Simulation summary

NbTaS2Se2 in C2/m by r²SCAN+D3(BJ) => mean bond length between the Nb site and its 6 nearest neighbours 2.557 Å
Nb3WTe2S2Se4 in Pm by r²SCAN+rVV10 => mean bond length between the Nb site and its 6 nearest neighbours 2.593 Å
RbNbP2O8 in C2/m by HSE06 => mean bond length between the Nb site and its 6 nearest neighbours 1.948 Å
NbSn2PtS8 in P2/m by r²SCAN+rVV10 => mean bond length between the Nb site and its 6 nearest neighbours 2.492 Å
HfZr2NbSe8 in P2/m by rev-vdW-DF2 => mean bond length between the Nb site and its 6 nearest neighbours 2.637 Å
HfZr2NbTe8 in P2/m by r²SCAN+D3(BJ) => mean bond length between the Nb site and its 6 nearest neighbours 2.834 Å
CrNbN2 in Cm by PBEsol => mean bond length between the Nb site and its 6 nearest neighbours 2.183 Å
Nb5CrN6 in C2/m by PBEsol (remark: not the ground state) => mean bond length between the Nb site and its 6 nearest neighbours 2.193 Å